Computed values

RPBE at r2SCAN's lattice predicts that the (Na_Ca + H_i) complex in fluorite calcium fluoride (charge 0, C2v symmetry, local vibrational mode: the 3rd highest of 4, a bend or wag of H across its bonds to F and F) has a wave number within the harmonic approximation of 1077 cm-1.
r2SCAN+rVV10 predicts that a loss peak (mostly the Ge-H stretch of GeH bonded to Ge and two Si) in the infrared difference spectrum (after less before, reacting groups only, field normal to the surface, 20 cm-1 line width) of the step Br* + H* → HBr(g) (at two bonded surface atoms (Ge-Br and Ge-H)) on otherwise H-covered Si(110) (1.3 nm² cell) (remark: the product may have lower forms) has a wave number (harmonic) of 2075 cm-1.